First-principles data

B3 F1 Mg5 O9 (space group Pnma), V_O, site 8d at 0.01 0.14 0.81
functional: r2SCAN with HSE06 band edges
remark: further charges may be stable
zero-phonon energy for electron capture at a centre of charge +1: 3.77 eV
reorganization energy for electron capture by the q = +1 defect: 2.53 eV
⟨ħω⟩ (e⁻ capture, initial q = +1): 56 meV
lower-bound Huang-Rhys factor for capture of an electron by the defect with charge +1: 44.9
classical activation energy for non-radiative electron capture by a centre of charge +1: 0.15 eV
vertical emission energy for radiative electron capture by the +1 state: 1.24 eV

luzonite-type InGa₃P₄, V_P
functional: r2SCAN with HSE06 band edges
zero-phonon energy for electron capture at a centre of charge +1: 1.04 eV
reorganization energy for electron capture by the q = +1 defect: 0.43 eV
⟨ħω⟩ (e⁻ capture, initial q = +1): 15 meV
lower-bound Huang-Rhys factor for capture of an electron by the defect with charge +1: 28.2
classical activation energy for non-radiative electron capture by a centre of charge +1: 0.21 eV
vertical emission energy for radiative electron capture by the +1 state: 0.61 eV

La1 P6 Si2 (space group Cmc2₁), V_La, site 4a at 0 0.31 0.98
functional: r2SCAN with HSE06 band edges
remark: further charges may be stable
zero-phonon energy for hole capture at a centre of charge -3: 1.00 eV
Franck–Condon shift for hole capture at charge -3: 0.10 eV
peak photon energy emitted if hole capture by the -3 charge state is radiative: 0.90 eV
emission bandwidth at room temperature for hole capture by a center of charge -3: 0.17 eV

TmOI (space group P4/nmm), interstitial H
functional: r2SCAN+rVV10 with HSE06 band edges
zero-phonon energy for hole capture at a centre of charge 0: 2.27 eV
Franck–Condon shift for hole capture at charge 0: 2.40 eV